Simulation summary

BiSb3Se3Te3 (space group R3m, no. 160), -1.6% [100] uniaxial strain by PBE+D3(BJ) → volume 29 A^3/atom